PBE gives α-ReO2 a computed E_gap of 0.0 eV.
r²SCAN+D4 predicts that C5H4Se3 (space group Cmc2_1) has a computed E_gap of 1.4 eV.
r2SCAN gives K3Sc2Bi3 (space group Pmmn) a computed E_gap of 0.7 eV.
HSE06 gives LiBeBO3 (space group P-1) a computed E_gap of 8.2 eV.